When Ge incorporated on the Ga sublattice (Ge_Ga) (site 1 of 3) in orthorhombic Sr2Pt3AuGa4 (C222) (1 in 12) is calculated with SevenNet-l3i5 (machine-learned potential) (remark: doubtful), the ΔE_sub is 0.16 eV.
We ran mBEEF on Ca incorporated on the Ir sublattice (Ca_Ir) in CuAu-type NbIr (1 in 16) (remark: doubtful: it includes the strain energy of another functional's geometry) and found that its ΔE_sub is 3.80 eV.
When I substituting for Se (site 1 of 3) in La8As3Se5 (R-3m) (1 in 10) is calculated with vdW-DF3-opt1 (remark: doubtful: it includes the strain energy of another functional's geometry), the ΔE_sub is 1.59 eV.
We ran HSE06 on Nb incorporated on the Ti sublattice (Nb_Ti) in Ti2AlN MAX phase (1 in 16) and found that its ΔE_sub is 0.78 eV.
When Se incorporated on the Bi sublattice (Se_Bi) in trigonal RbGaBiH (P3m1) (1 in 9) is calculated with r2SCAN+rVV10 (remark: doubtful), the ΔE_sub is -0.68 eV.
When Rh incorporated on the Ta sublattice (Rh_Ta) in 2H-TaS2 (P63/mmc) (1 in 8) is calculated with vdW-DF3-opt1 (remark: doubtful: it includes the strain energy of another functional's geometry), the ΔE_sub is 1.62 eV.
We ran PBEsol on Ge incorporated on the Ga sublattice (Ge_Ga) (8-fold site) in rhombohedral MgCo4Ga3 (R-3m) (1 in 12) and found that its ΔE_sub is -0.01 eV.
We ran PBEsol on F incorporated on the O sublattice (F_O) (site 6 of 6) in monoclinic Sr2H3B5O11 (C2) (1 in 22) and found that its ΔE_sub is 3.67 eV.
We ran MACE-MPA-0 (machine-learned potential) on Ge substituting for Si in LiGaSi2O6 (C2/c) (1 in 8) and found that its ΔE_sub is 3.56 eV.
When Au substituting for Hg in Mg3HgSe4 (Pmn21) (1 in 4) is calculated with HSE06, the ΔE_sub is 1.82 eV.
When Ga incorporated on the Sn sublattice (Ga_Sn) in tetragonal MgAg2SnSe4 (I-4) (1 in 4) is calculated with r2SCAN+SOC (remark: doubtful: it includes the strain energy of another functional's geometry), the ΔE_sub is 0.03 eV.
We ran HSE06 on I substituting for Se in Y2Ga2Se (R-3m) (1 in 7) and found that its ΔE_sub is 2.11 eV.
We ran PBEsol on Pd incorporated on the Zn sublattice (Pd_Zn) in wurtzite ZnO (1 in 18) and found that its ΔE_sub is 4.46 eV.
We ran PBEsol on Ir substituting for Cu in CuBC4N4 (P-43m) (1 in 4) and found that its ΔE_sub is 1.74 eV.
When P incorporated on the As sublattice (P_As) (site 1 of 2) in orthorhombic In4NAs3 (Amm2) (1 in 12) is calculated with WC (remark: doubtful: it includes the strain energy of another functional's geometry), the ΔE_sub is -0.02 eV.
We ran SOGGA on Nb incorporated on the Cu sublattice (Nb_Cu) in tetragonal spinel GeCu2O4 (1 in 8) (remark: doubtful: it includes the strain energy of another functional's geometry) and found that its ΔE_sub is -4.90 eV.
When Sn incorporated on the Ge sublattice (Sn_Ge) in tetragonal Sr3GeO5 (I4/mcm) (1 in 4) is calculated with HSE06 (remark: doubtful: it includes the strain energy of another functional's geometry), the ΔE_sub is 2.44 eV.
When Be substituting for Al in A15 Nb3Al (Pm-3n) (1 in 8) is calculated with MS1 (remark: doubtful: it includes the strain energy of another functional's geometry), the ΔE_sub is 1.26 eV.
We ran r2SCAN+rVV10 on Ru substituting for Sb in Sb2Se2Te (R-3m) (1 in 14) (remark: doubtful) and found that its ΔE_sub is 0.44 eV.
We ran PBEsol on Mo incorporated on the W sublattice (Mo_W) (site 1 of 3) in monoclinic W2N3 (Cm) (1 in 12) and found that its ΔE_sub is -0.06 eV.
When Si incorporated on the Al sublattice (Si_Al) in orthorhombic YAlGeO5 (Pbam) (1 in 4) is calculated with HSE06 (remark: doubtful: it includes the strain energy of another functional's geometry), the ΔE_sub is 3.58 eV.
When Zn substituting for Pt in BaPt4Ge12 (Im-3) (1 in 8) is calculated with r²SCAN (remark: doubtful), the ΔE_sub is 1.75 eV.
We ran r²SCAN on Nb substituting for Ta in TiTaMo2 (P4/mmm) (1 in 8) and found that its ΔE_sub is 0.08 eV.
We ran r²SCAN on P incorporated on the Te sublattice (P_Te) in tetragonal CrPd5Te (P4/mmm) (1 in 4) (remark: not the ground state) and found that its ΔE_sub is -0.48 eV.
When Ni substituting for As in SrFe2NAs (Cmcm) (1 in 6) is calculated with PBEsol (remark: doubtful: the cells may be in different spin or electronic states, so their differences needn't come from the stated change), the ΔE_sub is 2.13 eV.
We ran r²SCAN on Pd incorporated on the Ir sublattice (Pd_Ir) (next to 6 Gd and 3 In) in trigonal GdIrIn (P31m) (1 in 9) and found that its ΔE_sub is -0.36 eV.
When W incorporated on the Sc sublattice (W_Sc) (next to 3 Si and 3 Te) in rhombohedral Sc8Si3Te4Se (R-3m) (1 in 16) is calculated with rev-vdW-DF2 (remark: doubtful: it includes the strain energy of another functional's geometry), the ΔE_sub is 3.51 eV.
We ran HSE06 on Bi incorporated on the Se sublattice (Bi_Se) (next to 1 Pt and 2 Sn) in monoclinic Sn2PtSe6 (C2/m) (1 in 18) (remark: doubtful: it includes the strain energy of another functional's geometry) and found that its ΔE_sub is 1.64 eV.
When Ga incorporated on the Be sublattice (Ga_Be) in tetragonal BeHgS2 (P-4m2) (1 in 8) is calculated with PBEsol, the ΔE_sub is 1.58 eV.
We ran PBEsol on a substitutional Au dopant (Au_Si) in hexagonal diamond Si (1 in 48) (remark: doubtful) and found that its ΔE_sub is 1.28 eV.
We ran r²SCAN on S incorporated on the O sublattice (S_O) in monoclinic Sn2OF5 (C2/m) (1 in 4) and found that its ΔE_sub is 3.12 eV.
When Sn incorporated on the Ti sublattice (Sn_Ti) in tetragonal Ti2In5 (P4/mbm) (1 in 8) is calculated with PBEsol, the ΔE_sub is 1.49 eV.